DFT results

ordered LuSe₀.₂₅S₀.₇₅ (Pm3̄m, cubic) by SOGGA -> density of states within about 0.4 eV of the Fermi energy 0.385 states/eV per atom, G_H 43.94 GPa, isotropic Young's modulus in the Voigt–Reuss–Hill (VRH) scheme 116.4 GPa, excess enthalpy over a mechanical mixture of Fm3̄m LuS and Fm3̄m LuSe 23.10 meV per atom, ν_VRH 0.325, polycrystalline longitudinal elastic wave velocity v_l 4.233 km/s
Cr₂STe₅Ti (Cm, monoclinic) by PET-OMat-S (machine-learned potential) (remark: doubtful: it includes the strain energy of another functional's geometry) -> excess enthalpy over a mechanical mixture of C2/m TiCr₂Te₆ and C2/m TiCr₂S₆ -11.43 meV per atom
Bi₃S₂SbSe₂Te₂ (Cm, monoclinic) by r2SCAN+D3(BJ) (remark: doubtful: the gap is so narrow that the bands may be inverted) -> orientationally averaged effective hole mass (harmonic average) 0.188 m_e
CaGa₂Pt₂Sc (P3̄m1, trigonal), point defect Mg_Sc, 1 in every 6 substituted by r2SCAN -> energy of substitution 1.14 eV
Ba5Zn4Ga (P4/mmm) by MACE-MPA-0 (machine-learned potential) -> formation energy -0.20 eV/atom
CdHg₂S₂Se (C2, monoclinic) by HSE06+D3(BJ) -> computed largest spacing between adjacent energy levels near the Fermi level 1.712 eV, computed electronic gap between occupied and empty levels 1.712 eV
HIOPb (Pnma, orthorhombic), (010) surface plane, 10.4 Å thick film by r2SCAN -> electron affinity (EA) 2.35 eV
KNa2YI6 (R3), neutral Na vacancy (site 1 of 2), 30-atom cell by r2SCAN -> total magnetization of the cell 1 μ_B, maximum local spin moment 0.152 μ_B
AlAu₂LaZn (I4̄m2, tetragonal), (100) surface plane, 6.3 Å thick film by r2SCAN+SOC (remark: doubtful: it includes the strain energy of another functional's geometry) -> surface formation energy 1.22 J/m^2
AlAu₄Ba₂Ge₃ (P4̄m2, tetragonal), point defect Sr_Ba, 25% Sr substitution by vdW-DF3-opt2 -> density of states within about 0.4 eV of the Fermi energy 0.441 states/eV per atom
CuGa₆Sr (P4/mmm, tetragonal), neutral point defect Oᵢ, 32-atom host supercell by PBEsol -> density of states within about 0.4 eV of the Fermi energy 0.237 states/eV per atom
CoMnNiSe₃ (P2₁/m, monoclinic) by r2SCAN (remark: doubtful: it includes the strain energy of another functional's geometry) -> formation energy -0.40 eV/atom
InLaSe₃Zn (P2₁/m, monoclinic) by r2SCAN -> volume per atom 30.6 Å^3/atom
Ta5NbC6 (P-3m1), neutral C vacancy (site 2 of 3), 48-atom cell, from the pure elements by SevenNet-0 (machine-learned potential) -> ΔE_f 0.61 eV
BiF3 (Cmcm), (100) surface, 9.5 Å film by r2SCAN+D4+SOC -> VBM depth below vacuum 7.34 eV
Li₈N₂Te (I4₁md, tetragonal), point defect As_Te, 1 in every 4 substituted by HSE06 -> computed largest spacing between adjacent energy levels near the Fermi level 3.247 eV, computed electronic gap between occupied and empty levels 0.000 eV
AsKLi₂ (Pmmn, orthorhombic), (010) surface plane, 9.9 Å thick film by LDA -> electron affinity (EA) 2.26 eV
CaH₄Pt (Immm, orthorhombic), (100) surface plane, 5.8 Å thick film by LDA (remark: doubtful: it includes the strain energy of another functional's geometry) -> surface formation energy 0.81 J/m^2
lithium peroxide (LiO) (P6̄m2, hexagonal), neutral point defect V_Li (site 1 of 2), 48-atom host supercell by r2SCAN -> average outward breathing displacement of the defect's nearest neighbours 0.046 Å, greatest distance moved by any host atom 0.230 Å
BrCa₄IN₂ (R3̄m, rhombohedral) by HSE06 -> computed smallest direct gap 3.506 eV, orientationally averaged effective hole mass (harmonic average) 0.643 m_e
CoFeNi₅Pd₂ (Cm, monoclinic) by r2SCAN+rVV10 -> volume per atom 11.6 Å^3/atom
O₃SrV (P2₁/m, monoclinic), point defect Nb_V, 1 in every 6 substituted by r2SCAN+D3(BJ) -> total magnetization of the cell 6 μ_B, maximum local spin moment 1.022 μ_B
Ge₂Ru₂Sr (I4/mmm, tetragonal), (101) surface plane, 11.9 Å thick film by WC -> density of states within about 0.2 eV of the Fermi energy 0.581 states/eV per atom
Au₂SbSn (R3m, rhombohedral) by vdW-DF-cx (remark: doubtful: it includes the strain energy of another functional's geometry) -> formation energy 0.08 eV/atom